Calculated properties

HSE06 gives indium replacing barium in tetragonal barium titanate (remark: the perfect host is probably unstable at 0 K; this method missed its lab check on levels) a zero phonon line (hole capture at charge 0) of 2.48 eV, a relaxation energy (hole capture at charge 0) of 0.98 eV, a mean phonon energy (hole capture at charge 0) of 54 meV, a lower bound on the Huang Rhys factor (hole capture at charge 0) of 18.1, a classical barrier to nonradiative capture (hole capture at charge 0) of 0.57 eV and an emission peak if radiative (hole capture at charge 0) of 1.50 eV.